Computed values

## Ba₂SrMoO₆ [C2/m, No. 12], p-type carriers
HSE06 + SOC results
Seebeck coefficient at 300 K (doping 1e+18 per cm³): 670 μV/K
Seebeck coefficient at 300 K (doping 1e+19 per cm³): 472 μV/K
Seebeck coefficient at 300 K (doping 1e+20 per cm³): 283 μV/K
Seebeck coefficient at 300 K (doping 1e+21 per cm³): 136 μV/K

## BiV₃O₉ [C222₁, No. 20], p-type carriers
r2SCAN + SOC results
Seebeck coefficient at 300 K (doping 1e+18 per cm³): 716 μV/K
Seebeck coefficient at 300 K (doping 1e+19 per cm³): 518 μV/K
Seebeck coefficient at 300 K (doping 1e+20 per cm³): 321 μV/K
Seebeck coefficient at 300 K (doping 1e+21 per cm³): 133 μV/K

## YGaF₆ [Fm3̄m, No. 225], electrons in the conduction band
r2SCAN + SOC results
Seebeck coefficient at 300 K (doping 1e+18 per cm³): -430 μV/K
Seebeck coefficient at 300 K (doping 1e+19 per cm³): -237 μV/K
Seebeck coefficient at 300 K (doping 1e+20 per cm³): -82 μV/K

## Cs2Al2O(PO4)2 [P-1], holes
HSE06 + SOC results
remark: The holes are so heavy that they may hop rather than move in bands, which the calculation assumes
Seebeck coefficient at 300 K (doping 1e+18 per cm³): 750 μV/K
Seebeck coefficient at 300 K (doping 1e+19 per cm³): 552 μV/K
Seebeck coefficient at 300 K (doping 1e+20 per cm³): 354 μV/K
Seebeck coefficient at 300 K (doping 1e+21 per cm³): 163 μV/K